First-principles data

CdLiRbO₂ [P3m1] by r2SCAN+D4 -> me* 0.31 m_0
KRb₂CsS₂ [P4̄m2] by SCAN+rVV10 -> me* 0.36 m_0